Computed values

RPBE gives CuCdGaS₃ (010) (space group #8) an adsorption energy of H by RPBE of 0.61 eV. RPBE predicts that InWO₄ (0001) (space group #164) (remark: relaxed again to a c axis 11% longer than its try's) has an adsorption energy of H by RPBE of 0.95 eV. RPBE gives Er₂CuAl (110) (space group #123) an adsorption energy of H by RPBE of -0.67 eV. RPBE gives Mn₇ZnN₂ (001) (space group #123) an adsorption energy of H by RPBE of -0.13 eV. RPBE gives B2 YMg (space group Pm-3m) (remark: −0.92 eV on another face) an adsorption energy of H by RPBE of -0.647 eV. RPBE gives CaZnBi₂ (102) (space group #129) an adsorption energy of H by RPBE of 0.27 eV. RPBE predicts that CsCl-type MgPd (110) (space group #221) has an adsorption energy of H by RPBE of -0.224 eV, an adsorption energy of CO by RPBE of -0.76 eV and an adsorption energy of H less that of CO by RPBE of 0.53 eV. RPBE predicts that the (112) surface of CeZn2Al2 (space group I4/mmm) has an adsorption energy of H by RPBE of -0.14 eV, an adsorption energy of CH3 by RPBE of 0.67 eV and an adsorption energy of H less that of CH3 by RPBE of -0.81 eV. RPBE predicts that La₃Sn₄ (010) (space group #63) has an adsorption energy of H by RPBE of -0.05 eV, an adsorption energy of OH by RPBE of -1.40 eV and an adsorption energy of H less that of OH by RPBE of 1.35 eV. RPBE gives Fe₂Co₂Al (01-15) (space group #166) an adsorption energy of H by RPBE of -0.53 eV, an adsorption energy of CH3 by RPBE of 0.60 eV and an adsorption energy of H less that of CH3 by RPBE of -1.14 eV. RPBE predicts that CaCu₄Al₈ (100) (space group #139) has an adsorption energy of H by RPBE of -0.35 eV. RPBE predicts that the (101) surface of TmPd2Si (space group Pnma) has an adsorption energy of H by RPBE of -0.40 eV.